CoNi$_3$Ge$_2$Si$_2$ [Amm2], Pt$_{Co}$, substituted fraction x = 1/4
functional: r2SCAN
electronic density of states near the Fermi level (within about 0.4 eV): 0.208 states/eV per atom

Nb$_2$CSb [R$\bar{3}$m]
functional: HSE12s
computed band gap: 0.00 eV